First-principles data

Q: What does HSEsol give for Sn2S3Se (Pm, monoclinic)?
A: The computed smallest direct gap is 1.764 eV.

Task: estimate the PW91 result for a Zn_Co center in CoNiAl2 (P4/mmm, tetragonal) (1-in-8 replacement) (remark: doubtful: it includes the strain energy of another functional's geometry).
Answer: substitution energy 1.52 eV

Q: What does PBEsol give for the CrSn2 (0001) surface (P6422, hexagonal) (12.4 Å thick layer)?
A: The mean distance to the nearest neighbour is 2.828 Å, the distance between the film's outermost nuclei is 10.25 Å and the shortest distance between two atoms is 2.743 Å.

Q: What does PBEsol give for a Vac_Hf^0 center in a sheet of HfTe2 (supercell of 36 atoms)?
A: The height between the outermost atoms is 3.581 Å, the mean outward shift of the defect site's first shell of neighbours is -0.035 Å and the largest shift of a host atom is 0.072 Å.

Task: estimate the PBEsol result for the (110) surface of TaP (I41md) (7.1 Å film).
Answer: work function 4.24 eV

Task: estimate the HSE06@PBE result for the (110) surface of rutile GeO2 (P42/mnm) (9.4 Å film).
Answer: computed band gap 2.90 eV
When bulk GeO2 (rutile, P42/mnm) is measured, the band gap is 4.68 eV.

Task: estimate the PBE result for the (010) surface of B2NAs (C2/m) (6.6 Å film).
Answer: mean distance to the nearest neighbour 1.610 Å, distance between the film's outermost nuclei 6.079 Å and shortest distance between two atoms 1.436 Å

Q: What does PBEsol+D3(BJ) give for a C_Si center in Sn7Si (P-43m, cubic) (1-in-4 replacement)?
A: The density of states within about 0.4 eV of the Fermi level is 0.133 states/eV per atom.

Q: What does PBEsol give for a neutral Ga vacancy in Li3Ga2 (R-3m) (35-atom cell, Ga-rich)?
A: The defect formation energy is 1.37 eV.

Q: What does PBE give for a two-dimensional structure of AlN?
A: The ionization energy is 5.32 eV.

Task: estimate the PBE+D3(BJ) result for monoclinic InSe (C2/m).
Answer: lattice constant a 11.85 Å, lattice constant b 4.127 Å, lattice constant c 4.503 Å, density 6.253 g/cm³, mean distance to the nearest neighbour 2.683 Å and β of the conventional cell 110.8 °
When InSe (rhombohedral, R3m) is measured, the density is 5.59 g/cm³.

Q: What does PBEsol give for a Li_Pd^0 center in Heusler LiPd2Ge (Fm-3m, cubic) (32-atom supercell, elemental reference states)?
A: The defect formation energy is 0.15 eV.

Task: estimate the PBEsol result for an O_i^0 center in hexagonal ZnTe (P63mc, hexagonal) (supercell of 36 atoms).
Answer: largest shift of a host atom 0.473 Å

Task: estimate the HSE06@PBE result for Ge2STe (Cm).
Answer: computed band gap 0.94 eV

Q: What does PBE give for the ferroelectric LiNbO3 (11-20) surface (R3c, rhombohedral) (10.4 Å thick layer)?
A: The ionization energy is 6.67 eV.

Task: estimate the PBE+D3(BJ) result for a (0 0 1)-oriented surface of cuprostibite (Cu2Sb) (12.3 Å thick layer).
Answer: work function 4.52 eV

Task: estimate the PBE+D3(BJ) result for Sb2SeTe2 (R3m, rhombohedral).
Answer: energy of formation -0.18 eV/atom

Q: What does PBEsol give for a neutral Al-on-Sb antisite in Al4PAs2Sb (R3m) (32-atom cell) (remark: doubtful)?
A: The net spin moment of the cell is 0.216 μB and the largest spin moment on one atom is 0.017 μB.

Task: estimate the PBE result for the (11-20) surface of GaBNP (R3m) (6.4 Å film).
Answer: ionization energy 5.28 eV

Task: estimate the PBE result for a Se_S center in tetragonal PdS (1-in-16 replacement) (remark: doubtful: it includes the strain energy of another functional's geometry).
Answer: substitution energy 0.26 eV

Q: What does HSE06@PBE give for cinnabar-type HgSe?
A: The computed smallest direct gap is 1.662 eV.
Experiment gives HgSe (F-43m) a band gap of 0.0 eV (zero-gap material).

Q: What does PBE give for the tetragonal ZrO2 (1 0 0) surface (5.4 Å thick layer) (remark: doubtful: it includes the strain energy of another functional's geometry)?
A: The surface energy is 1.58 J/m2.
In experiments on ZrO2 (tetragonal, P42/nmc), the mean surface energy is 0.9 J/m² (powder, nanostructure, surface enthalpy, nanocrystalline, area from XRD crystallite size, oxide melt solution calorimetry).

Q: What does r2SCAN0 give for Tl3VSe4 (I-43m, cubic)?
A: The computed band gap is 3.11 eV.

Task: estimate the PBE result for the hexagonal ZnSe (10-10) surface (10.5 Å thick layer).
Answer: electron affinity 4.06 eV
When ZnSe (F-43m) is measured, the electron affinity is 3.9 eV.